* α-cristobalite SiO2(101) with 4.9 F per nm², ligand transfer F* + SiHCl(CH3)2 → H* + SiFCl(CH3)2, which hands H to a top Si atom (originally bonded to 3 O and 1 F), 1.63 nm² cell: transition-state theory on HSE06-D3(BJ)//r2SCAN+rVV10 (remark: r2SCAN+rVV10 missed its lab check on barriers) log10 r (r in s⁻¹ per free site) from the gas phase at 1 Torr, 150 °C -16.5, log10 r (r in s⁻¹ per free site) from the gas phase at 1 Torr, 250 °C -13.3, log10 r (r in s⁻¹ per free site) from the gas phase at 1 Torr, 350 °C -11.1, log10 of the surface reaction rate constant in s⁻¹ at 150 °C, from the adsorbed state -10.0, log10 of the surface reaction rate constant in s⁻¹ at 250 °C, from the adsorbed state -5.9, log10 of the surface reaction rate constant in s⁻¹ at 350 °C, from the adsorbed state -3.1